Calculations on an O atom (bonded to 1 In and 2 Ga; 2.91 Å from the defect) at interstitial H (charge -1; as H on metal; nearest metals Zn at 1.8 Å, In at 2.0 Å, Zn at 2.0 Å, Ga at 3.1 Å and Zn at 3.6 Å) in amorphous oxide with a metal composition of In:Ga:Zn = 1:3:2 with HSE06 on r2SCAN geometries (remark: such values missed their lab check; a learned potential made the glass; usually not the lowest form at this charge; includes a lasting rearrangement of the glass) yield a ¹⁷O NMR quadrupolar coupling parameter C_Q of 5.56 MHz.
With DFT-HSE06, we obtain for C on Si's site next to Zr on Si's site in α-quartz SiO2 (P3221) (charge -1, spin 1/2, about C1 symmetry, nucleus: Si with 4 O at 1.60 to 1.62 Å, 2.54 Å from the atom with the most spin) (remark: a lower, rearranged state exists) a net spin within the atom's Voronoi cell of 0.003 electrons, a site-projected net spin of s character (PAW sphere) of 0.002 electrons and a net p-electron spin within the atom's projector augmented-wave sphere of 0.003 electrons.
With transition-state theory on r2SCAN on r2SCAN+rVV10 geometries, we obtain for one Kr atom in amorphous Ga₂O₃ network (remark: not checked against measurements; a learned potential made the glass; uncertain by an order of magnitude or more; a real film may be far more permeable; in some cells a lower path may be missing, or the barrier is only a lower bound for its path) a log10 permeability in mol/(m s Pa) at 25 °C (dilute-gas limit, median of 5 cells) of -101.1, a log10 permeability in mol/(m s Pa) at 200 °C (dilute-gas limit, median of 5 cells) of -69.1 and a log10 permeability in mol/(m s Pa) at 400 °C (dilute-gas limit, median of 5 cells) of -52.9.
Calculations on a Si dangling bond (backed by two O and one Si) with Sb in place of the Si near the interface of SiO2 on Si(001) (model 2) (in the amorphous SiO₂, 0.9 Å away from interface 1) with DFT-HSE06 (remark: one site in one model; shallow levels aren't counted) yield a stable charge state throughout the Si band gap of 0.00 e.
Calculations on CHCCH(ads) → CHC(ads) + CH(ads) on Rh(100) with harmonic transition-state theory on RPBE//rev-vdW-DF2 yield a log10 of the forward rate constant in s⁻¹ at 200 °C of 3.6, a log10 of the forward rate constant in s⁻¹ at 300 °C of 5.2, a log10 of the forward rate constant in s⁻¹ at 400 °C of 6.4 and a base-10 logarithm of the per-site reverse rate constant in s⁻¹ at 300 °C and unit coverages of -1.5.
With transition-state theory with Eckart tunneling on PW6B95-D3(BJ)//ωB97X-D3(BJ), we obtain for the gas-phase reaction of Rh(CH₂CHCH₂)(CO)₂ with CH₃OH giving the oxidative-addition product RhH(CH₂CHCH₂)(CH₃O)(CO)₂ (remark: the same calculation in ωB97M-V missed its lab check on rates; may be far slower at low pressure) a log₁₀ of the second-order rate constant (cm³ molecule⁻¹ s⁻¹) in the infinite-pressure limit at 100 °C of -39.3, a log₁₀ of the second-order rate constant (cm³ molecule⁻¹ s⁻¹) in the infinite-pressure limit at 200 °C of -34.1, a log₁₀ of the second-order rate constant (cm³ molecule⁻¹ s⁻¹) in the infinite-pressure limit at 300 °C of -30.7 and a log₁₀ of the second-order rate constant (cm³ molecule⁻¹ s⁻¹) in the infinite-pressure limit at 400 °C of -28.2.
Calculations on a lanthanum–fluorine defect pair (La(Al)–F(O)) in alpha-Al₂O₃ (charge 0, spin 1/2, about C1 symmetry, nucleus: La with 9 O at 2.15 to 3.05 Å and 1 F at 2.22 Å, part of the defect, 3.09 Å from the atom with the most spin) with r2SCAN on HSE06 geometries (remark: this charge is never the stable one; the isotropic part lacks core polarization) yield a ¹³⁹La isotropic hyperfine coupling constant of 395 MHz and a lanthanum-139 axial hyperfine parameter b (with A∥ = a + 2b) of 36.3 MHz.
Calculations on Si2H6 adsorbed on Si-terminated Mo3Si(110) precovered with 5.9 I per nm² (1.35 nm² cell) with rev-vdW-DF2 (remark: this method missed its lab check on clean surfaces; it may split as it lands; an adsorbate has partly split; it binds differently on the clean surface) yield a coverage-induced change in adsorption energy from the clean surface (positive if weaker) of 1.45 eV.
With r2SCAN+rVV10 on r2SCAN geometries, we obtain for decohesion between adjacent (010) planes in ZrSi₂ (Cmcm) (C49 type, setting with c < a < b, stepped cleavage surface, 3.67 Å × 7.37 Å in-plane cell) (remark: not checked against measurements) a Griffith work of fracture after relaxation (both fracture surfaces together, lowest-energy structure identified by r2SCAN) of 3.57 J m-2.
Calculations on the V_N + 2H defect close to the Si₃N₄/Si(001) interface (in the amorphous Si₃N₄, 3.7 Å away from interface 1) with TASK (remark: one site in one model; shallow levels aren't counted; the passivant doesn't stay bonded at the defect; the defect moves or rebonds away from this site) yield a thermodynamically stable charge state with the Fermi level at the Si valence band maximum of 1 e and a stable charge q with the Fermi energy at the bottom of the Si conduction band of -1 e.
Calculations on non-polar orthorhombic (Pbcn) Hf0.75Zr0.25O2 with Gd on 6.25% of the cation sites and compensating vacancies on 1.56% of the O sites (stress-free, one quasi-random Hf23Zr7Gd2O63 cell) with DFT-r2SCAN (remark: not checked against measurements) yield an energy relative to the polar o-phase (Pca2_1) of 67.5 meV per formula unit.
With PBEsol on r2SCAN geometries, we obtain for Al on Ta's site (0.3 Å outside the electrode's outer plane; nearest its centre are Al at 0.0 Å, O at 1.8 Å and N at 1.8 Å) in a stack of monoclinic HfO2(001) between TaN(001) electrodes (remark: atoms' shifts narrowly missed their lab check; one small model of the interface; the stack has a lower, rebuilt form; includes a wider rearrangement of the stack) an initial-state contribution to the defect-induced Hf 4f binding-energy shift of an atom 3.4 Å from the defect's center of 0.33 eV, an initial-state contribution to the defect-induced Ta 4f binding-energy shift of an atom 3.4 Å from the defect's center of 0.09 eV, an initial-state contribution to the defect-induced Ta 4f binding-energy shift of an atom 3.5 Å from the defect's center of 0.28 eV and an initial-state contribution to the defect-induced O 1s binding-energy shift of an atom 3.6 Å from the defect's center of 0.02 eV.
With DD-PBE0 on HSE06 geometries, we obtain for Hf on Mg's site in MgO (Fm-3m) (charge 0, spin 1, about C2h symmetry, nucleus: Mg with 6 O at 2.07 to 2.11 Å, 3.05 Å from the atom with the most spin, mean of 2 alike) a net spin within the atom's Voronoi cell of 0.009 electrons.
Calculations on a Cl atom (in Cl4Ta; bonded to Ta, and to Ti of the surface; Cl-Ta 2.43 Å, Cl-surface Ti 2.43 Å; one of 2 alike) of reacted TaCl5 (split into Cl4Ta (on Si and Ti) and Cl (on Ti)) on bare (001) surface of C54-TiSi₂ (0.64 nm⁻² coverage) with RPBE ΔSCF on r2SCAN+rVV10 geometries (remark: not checked against measurements; the thin slab distorts; the surface is metastable, as it has a lower form; other products may be lower) yield a ΔEB(Cl 2p3/2) + Φ(adsorbate-free surface), relative to the average over 5 Cl bonded to Ta in gaseous TaCl₅ of -2.83 eV.
Calculations on a surface Si atom (bonded to H and 2 Si, and to C of the adsorbate; 1.4 Å below the adsorbate-free surface's top heavy atom) beside reacted CH2 (inserted into a surface Si-Si bond) on Si(100)-(2×1), with one OH and one H on each dimer, and every OH on the same side of the row (coverage 0.85 per nm²) with r2SCAN+rVV10 (remark: the surface is metastable, as it has a lower form; other products may be lower) yield a length of the Si–H bond of 1.50 Å, a d_Si-Si of 2.35 Å and a r(Si_surf–C_ads) of 1.89 Å.
Calculations on the product-complex minimum on the gas-phase potential energy surface for the protolysis InCl₂F + HCl → InCl₃ + HF (2S+1 = 1) with ωB97X-D3(BJ) yield a S − ΣS(free reactants) at 298 K, 1 bar of -125.9 J/(mol K) and a Hirshfeld partial charge summed over the first reactant's atoms of 0.02 e.